First-principles data

According to r²SCAN, Pb2LaCu3O7 (Pmmm) has a net magnetic moment of 0.00 μB/atom. At the r2SCAN+rVV10 level, AlInNa2Te4 (No. 82) shows a net magnetic moment of 0.00 μB/atom. At the r²SCAN level, Be2CaN2 (No. 140) shows a net magnetic moment of 0.00 μB/atom. According to r2SCAN+rVV10, Ba3SnS4 (R3m) has a net magnetic moment of 0.00 μB/atom. According to r²SCAN, CuTi2BSe2 (P3m1) has a net magnetic moment of 0.00 μB/atom. At the vdW-DF3-opt2 level, LuS2 (No. 12) shows a net magnetic moment of 0.00 μB/atom. At the r²SCAN level, AlBeCoFe (No. 99) shows a net magnetic moment of 0.60 μB/atom. At the r2SCANh level, SrZrSeS2 (Pnma) shows a net magnetic moment of 0.00 μB/atom. According to r²SCAN, NaBa2GaSe4 (Pnma) has a net magnetic moment of 0.00 μB/atom. At the r2SCAN+rVV10 level, Ge3TeSe2 (No. 12) shows a net magnetic moment of 0.00 μB/atom. At the r2SCAN+U level, 3R-copper aluminum dioxide shows a net magnetic moment of 0.00 μB/atom. At the r²SCAN level, Zn17Y2 (No. 166) shows a net magnetic moment of 0.00 μB/atom. According to r2SCAN+rVV10, Ni6Sm3Sb5 (No. 11) (remark: 4f moments left out) has a net magnetic moment of 0.00 μB/atom. According to HSE, AlBN2 (No. 122) has a net magnetic moment of 0.00 μB/atom. At the r²SCAN level, Ga4In2Li (No. 69) shows a net magnetic moment of 0.00 μB/atom. At the r2SCAN+rVV10 level, BaNbO3 (R-3m) (remark: the magnetic order is undecided) shows a net magnetic moment of 0.00 μB/atom. According to r²SCAN, PbSr3O4 (No. 221) has a net magnetic moment of 0.00 μB/atom. At the r²SCAN level, ScZr3Pd8Pt4 (I4/mmm) shows a net magnetic moment of 0.00 μB/atom. According to r2SCAN+rVV10, dibismuth triselenide (No. 70) has a net magnetic moment of 0.00 μB/atom. At the r²SCAN level, V2BiSbO8 (No. 5) shows a net magnetic moment of 0.00 μB/atom. At the r²SCAN level, WTaSi4 (No. 129) shows a net magnetic moment of 0.00 μB/atom. According to HSE, rutile ruthenia has a net magnetic moment of 0.00 μB/atom. According to r²SCAN, ordered Rb0.5Li0.5N (No. 47) has a net magnetic moment of 0.00 μB/atom. At the r²SCAN level, Co2Mn3 (No. 139) shows a net magnetic moment of 0.00 μB/atom.